First-principles data

compound, system, method, ΔE_mix vs. isostructural 2D WMoS₄ and 2D WMoTe₄ [meV atom⁻¹]
WMoTe2S2, sheet, CHGNet 0.3.0 (machine-learned potential), 28.02